DFT results

Formula; Symmetry; Method; Volume [Å³/atom]
Ga6Ta10C; P-31m; DFT-r2SCAN; 16